Within r2SCAN+rVV10, the reaction Hf-O + HCl → Hf-Cl + H-O of one molecule with one Hf-O bond in a-Hf₂Si₂O₅N₂ (at one 2.33 Å bond taken as typical, where the attacked hafnium bonds to 5 O and 3 N and the departing oxygen to 1 Si and 2 Hf, making angles of 92° and 100° with the bond) (remark: a learned potential made the glass; the molecule falls apart with no barrier) is found to have a calculated Γ–Γ gap of the periodic cell in the product configuration of 3.47 eV. Within r2SCAN+rVV10, the reaction Si-O + H2 → Si-H + H-O of one molecule with one Si-O bond in a-Al₂SiO₅ (at one 1.57 Å bond of the attacked SiO4 unit, selected for low transition-state energy, the leaving O bridging 1 Si and 1 Al at an angle of 147°) (remark: a learned potential made the glass; the highest of 2 saddles; the attacked bond doesn't fully break) is found to have a calculated transition-state band gap at Γ of 4.16 eV. The reaction Si-O + HF → Si-F + H-O of one molecule with one Si-O bond in a-La₂Si₂O₇ (at a typical Si–O–Si linkage of 118°, breaking bond 1.66 Å, target Si bonded to 4 O, leaving O to 2 Si) was studied in PBE0-D3(BJ) on r2SCAN+rVV10 geometries (remark: a learned potential made the glass; the highest of 2 saddles; the attacked bond doesn't fully break), where its calculated transition-state band gap at Γ equals 6.90 eV. Within PBE0-D3(BJ) on r2SCAN+rVV10 geometries, the reaction Si-CH3 + HBr → Si-Br + CH4 of one molecule with one Si-CH3 bond in organosilicate glass (SiCOH) with one methyl group to three Si (modelled as Si30C10O55H30) (at one 1.83 Å bond picked as typical, with the attacked Si bonded to 3 O and 1 C, and the leaving C to 3 H and 1 Si at angles of 110°, 111° and 111° to the bond) (remark: the glass is a bond-switching model) is found to have a calculated electronic gap of the cell at k = 0 before the gas molecule enters of 8.00 eV, a calculated Γ–Γ gap of the periodic cell at the reactant-complex geometry of 7.25 eV, a calculated transition-state band gap at Γ of 5.78 eV and a calculated Γ–Γ gap of the periodic cell in the product configuration of 7.69 eV. The reaction Ge-Se + H2 → Ge-H + H-Se of one molecule with one Ge-Se bond in a-GeSe₂ (at a typical Ge–Se–Ge linkage of 80°, breaking bond 2.38 Å, target Ge bonded to 4 Se, leaving Se to 2 Ge) was studied in PBE0-D3(BJ) on r2SCAN+rVV10 geometries (remark: a learned potential made the glass), where its calculated electronic gap of the cell at k = 0 before the gas molecule enters equals 2.39 eV, its calculated Γ–Γ gap of the periodic cell at the reactant-complex geometry equals 2.40 eV, its calculated transition-state band gap at Γ equals 2.32 eV and its calculated Γ–Γ gap of the periodic cell in the product configuration equals 2.41 eV. The reaction B-N + HBr → B-Br + H-N of one molecule with one B-N bond in amorphous SiBCN with 8% H (modelled as Si28B24N54C8H10) (at one 1.46 Å bond picked for a low transition state, with the attacked B bonded to 2 N and 1 C, and the leaving N to 1 B and 2 Si at angles of 109° and 114° to the bond) was studied in PBE0-D3(BJ) on r2SCAN+rVV10 geometries (remark: the glass is a bond-switching model; this glass's gap and easiest reactions may be those of defects), where its calculated electronic gap of the cell at k = 0 before the gas molecule enters equals 4.09 eV. The reaction La-O + NH3 → La-NH2 + H-O of one molecule with one La-O bond in amorphous La2Hf2O7 (at one 2.43 Å bond picked for a low transition state, with the attacked La bonded to 5 O, and the leaving O to 1 Hf and 2 La at angles of 118° and 129° to the bond) was studied in PBE0-D3(BJ) on r2SCAN+rVV10 geometries (remark: a learned potential made the glass), where its calculated electronic gap of the cell at k = 0 before the gas molecule enters equals 6.05 eV and its calculated Γ–Γ gap of the periodic cell at the reactant-complex geometry equals 6.04 eV. Within PBE0-D3(BJ) on r2SCAN+rVV10 geometries, the reaction Te-O + HF → Te-F + H-O of one molecule with one Te-O bond in a-TeO₂ (single reaction site picked for a low TS: breaking bond 2.22 Å, first shell of attacked Te 4 O, first shell of leaving O 2 Te, angle at leaving atom 132°) (remark: a learned potential made the glass; the molecule splits at another bond first) is found to have a calculated Γ–Γ gap of the periodic cell in the product configuration of 4.64 eV.